Q: What does r2SCAN+rVV10 give for a freestanding GeO2 thin film with (100) surfaces and 2 cation layers derived from the orthorhombic α-PbO2-type structure (Pbcn) (indexed on a 4.3 × 5.3 × 4.8 Å cell, bare) (remark: this method missed its lab check; the film left that phase as it relaxed, and what it became depends on the search)?
A: The (d_1,2 − d_bulk)/d_bulk for cation planes numbered from the surface (mean over both sides of the slab) is -7.9 %.

Task: estimate the r2SCAN+rVV10 result for a free-standing (001) film of 3 cation layers cut from polar orthorhombic (Pca21) ZrO2 (polar axis c, bare) (remark: this method missed its lab check; it may have no barrier to the lower form; only metastable).
Answer: expansion (+) or contraction (−) of the 1–2 cation layer spacing relative to bulk (numbering starts at the face the polarization points toward) -3.4 % and expansion (+) or contraction (−) of the 2–3 cation layer spacing relative to bulk (numbering starts at the face the polarization points toward) -0.6 %

Q: What does r2SCAN+rVV10 give for the 6-cation-layer brookite TiO2(010) slab in vacuum (indexed on a 9.2 × 5.4 × 5.1 Å cell, with 2 HF taken up on each face per 47 Å² cell) (remark: not checked against measurements; sensitive to the arrangement of H)?
A: The expansion (+) or contraction (−) of the 1–2 cation layer spacing relative to bulk (numbering starts at the face with the higher vacuum level) is 0.1 %, the expansion (+) or contraction (−) of the 2–3 cation layer spacing relative to bulk (numbering starts at the face with the higher vacuum level) is 0.3 %, the expansion (+) or contraction (−) of the 3–4 cation layer spacing relative to bulk (numbering starts at the face with the higher vacuum level) is -0.1 %, the expansion (+) or contraction (−) of the 4–5 cation layer spacing relative to bulk (numbering starts at the face with the higher vacuum level) is 0.3 % and the expansion (+) or contraction (−) of the 5–6 cation layer spacing relative to bulk (numbering starts at the face with the higher vacuum level) is 0.1 %.

Q: What does r2SCAN+rVV10 give for a free-standing Hf0.5Zr0.5O2 slab (parent phase: tetragonal P42/nmc, orientation: (001), cation layers: 8) (indexed on a 3.6 × 3.6 × 5.2 Å cell, Hf and Zr in alternate planes, with 2 × (O replaced by 2 F) on each face per 26 Å² cell) (remark: not checked against measurements; it may have no barrier to the lower form; only metastable)?
A: The expansion (+) or contraction (−) of the 1–2 cation layer spacing relative to bulk (numbering starts at the face with the higher vacuum level) is 7.6 %, the expansion (+) or contraction (−) of the 2–3 cation layer spacing relative to bulk (numbering starts at the face with the higher vacuum level) is -0.9 %, the expansion (+) or contraction (−) of the 3–4 cation layer spacing relative to bulk (numbering starts at the face with the higher vacuum level) is -0.5 %, the expansion (+) or contraction (−) of the 4–5 cation layer spacing relative to bulk (numbering starts at the face with the higher vacuum level) is -0.4 %, the expansion (+) or contraction (−) of the 5–6 cation layer spacing relative to bulk (numbering starts at the face with the higher vacuum level) is -0.6 % and the expansion (+) or contraction (−) of the 6–7 cation layer spacing relative to bulk (numbering starts at the face with the higher vacuum level) is -1.1 %.